When the (100) surface of Pb3CdTe4 in C2/m (7.3 Å film) is calculated with PBE, the EA is 3.90 eV. We ran PBEsol on a (010) slab of TiNbO4 in Pnc2, #30 (9.3-Å-thick slab) and found that its EA is 4.61 eV.